Simulation summary

Crystal  Theory  Energy relative to the initial configuration [eV]
SiO2: α-quartz with 2 C and 1 N added, and 2 O removed, in charge state +1, structure d764ed  Ours   (PBEsol)  -6.18
Si: the Si(001) surface with 1 Al and 3 N added, structure afe712  Ours   (PBEsol)  -4.05
AlN: AlN with 1 Sc and 2 H added, and 1 Al removed, in charge state +2, structure 3d8825  Ours   (PBEsol)  -0.75
MoS2: monolayer MoS2 with 2 Mo and 1 Pd added, structure 20aa3c  Ours   (PBEsol)  -3.10
HfO2: monoclinic HfO2 with 1 O and 4 H added, in charge state +2, structure d2d606  Ours   (PBEsol)  -0.09
SiC: 4H-SiC with 2 Al and 3 C added, and 2 Si removed, in charge state −1, structure 08fc70  Ours   (PBEsol)  -8.01
C: diamond with 1 B and 1 S added, and 4 C removed, structure 82bb21  Ours   (PBEsol)  -0.67
ZrO2: monoclinic ZrO2 with 3 O removed, in charge state +1, structure f1cb01  Ours   (PBEsol)  0.07
GaN: GaN with 1 Al and 2 H added, and 1 Ga removed, in charge state +2, structure 7a0de5  Ours   (PBEsol)  -0.18
Ge: the Ge(001) surface with 1 O, 2 P and 2 H added, structure 0dcc43  r2SCAN meta-GGA  -3.44
Ru: the Ru(0001) surface with 3 C and 1 O added, structure 6d6e6b  Ours   (PBEsol)  0.05
TiN: the TiN(001) surface with 1 Al and 2 H added, structure 5fe7a7  r2SCAN meta-GGA  -7.46
CdTe: CdTe with 2 Cl added and 3 Te removed, in charge state +2, structure 8ec538  Ours   (PBEsol)  0.02
Al2O3: α-Al2O3 with 2 N added and 1 O removed, in charge state −2, structure 3e5bd8  Ours   (PBEsol)  -0.05
In2O3: In2O3 with 3 O removed, in charge state +2, structure 61d4c4  r2SCAN meta-GGA  0.11